Simulation summary

step (CH₃)₂NNH₂* → N(CH₃)₂* + NH₂* on the (111) surface of iridium precovered with 1.9 (EtCp) per nm², periodic surface cell of 1.61 square nanometres
functional: optB88-vdW//rev-vdW-DF2
remark: the same calculation in rev-vdW-DF2 missed its lab check on clean surfaces' barriers
activation energy from the adsorbed reactant: 0.20 eV

Co_Sc substitutional defect at the Al₃Sc(111)/Ti(0001) coincidence-lattice interface, on the Sc site 1.3 Å from the interface, 1 solute atom per 0.87 nm², 1:4 surface cell match, 0° rotation, Ti strained by -1.6% and -1.6%
functional: r²SCAN
remark: not checked against measurements; an idealized interface, with no sites tried inside the Ti
segregation energy from substitutional solution in the Al₃Sc bulk (negative when the solute is bound): -1.24 eV

monoclinic HfO₂ (space group P2₁/c, no. 14), Zr_{Hf}-Mg_{Hf} pair, charge -1, spin 1/2, about C1 symmetry, nucleus: Zr with 7 O at 1.97 to 2.32 Å, part of the defect, 4.33 Å from the atom with the most spin
functional: PBEsol on HSE06 geometries
remark: this charge is never the stable one; the isotropic part lacks core polarization
Zr-91 spin-dipolar hyperfine constant A_dip (A∥ = A_iso + 2A_dip): -0.39 MHz

reaction Si₂H₆* + Cl* → SiH₃SiH₂* + HCl* on Si/Ti-terminated C54-TiSi₂(131) (axes a < b < c)
functional: harmonic transition-state theory on r²SCAN+rVV10//rev-vdW-DF2
remark: the same calculation in rev-vdW-DF2 missed its lab check on barriers; only an estimate, as no saddle converged; a reactant or product has no intact minimum
log10 of the forward rate constant in site⁻¹ s⁻¹ at 200 °C and unit coverages: -11.1
log10 of the forward rate constant in site⁻¹ s⁻¹ at 300 °C and unit coverages: -6.8
log10 of the forward rate constant in site⁻¹ s⁻¹ at 400 °C and unit coverages: -3.8

reaction Al(Me-amd)(CH3)2* → Al(CH3)2* + Me-amd* on Al/Cu-terminated η2-CuAl(001) (axes b < c < a), Me-amd: N,N'-dimethylacetamidinate
functional: r²SCAN+rVV10//rev-vdW-DF2
remark: this method puts whole depositions too far uphill
energy of reaction with all species adsorbed separately: -0.17 eV

atomic N adsorbed on Si-terminated tetragonal WSi2(112) precovered with 12.1 N per nm², 1.24 nm² cell
functional: rev-vdW-DF2
remark: the surface itself rearranges; the layer rearranges into a higher form than its reference, and a lower one may exist; the layer has a lower arrangement that the search missed; may include a further rebuilding of the surface
net QTAIM charge on the adsorbate: -2.00 e
Δφ on adsorption: -0.18 eV
top harmonic vibrational frequency of the adsorbed species: 875 cm⁻¹

unsupported 6-cation-layer ZrO₂ (111) slab cleaved from the monoclinic P21/c phase, bare, doped with 2 N for O and 1 O vacancy per 49 Å² cell, dopants in the middle layers
functional: r²SCAN on r²SCAN+rVV10 geometries
remark: not checked against measurements
N dopant formation energy with NH₃ as the source and H₂O as the sink: 3.183 eV per N
absolute change in vacuum-level offset upon doping: 0.01 eV

amorphous-phase GeS₂, one Kr atom, most favorable site in one cell, center to nearest glass atom 3.35 Å before insertion, shortest contact after insertion 3.43 Å for Kr–S
functional: r²SCAN+rVV10
remark: not checked against measurements; a learned potential made the glass
solution energy (relative to the free gas, negative if bound): -0.20 eV
ZPE correction to the solution energy: 0.01 eV

SiMe3(NMe2) adsorbed on GaAs(100)-(2×2), ending in As-S pairs, molecular adsorption, coverage 0.78 nm⁻²
functional: RPBE-D3//r²SCAN+rVV10
remark: not checked against measurements
binding energy to the surface (negative if bound): -0.65 eV

gaseous Hf(OMe)4(thf), name: tetramethoxo(tetrahydrofuran)hafnium
functional: ωB97X-D3(BJ)
q_Hirshfeld(Hf): 0.78 e
lowest Hirshfeld charge on a single methoxo ligand: -0.26 e
highest sum of Hirshfeld atomic charges within one methoxide ligand: -0.23 e
net Hirshfeld charge of the tetrahydrofuran ligand: 0.21 e

Pd2Al3 (space group P-3m1), free-standing 0.44 nm thick (10-10) film, 4 atomic layers, both faces Al-terminated, 300 K, current along [1-210]
functional: PBEsol on rescaled r²SCAN geometries
remark: not checked against measurements; very sensitive to the Fermi level
ballistic conductance per unit width for a Fermi level shift of -0.2 eV: 2.27 G₀/nm
ballistic conductance per unit width for a Fermi level shift of -0.1 eV: 1.35 G₀/nm
ballistic conductance per unit width for a Fermi level shift of +0.1 eV: 4.59 G₀/nm
ballistic conductance per unit width for a Fermi level shift of +0.2 eV: 4.73 G₀/nm

Al2SbAs (space group P-4m2), Ag on Al's site, an ordered alloy, with the pure elements as reservoirs
functional: r²SCAN+rVV10 with HSE06 band edges
remark: not checked against measurements
formation energy for EF in the middle of the band gap: 2.18 eV
thermodynamically stable charge state at EF = E_VBM + Eg/2: -1 e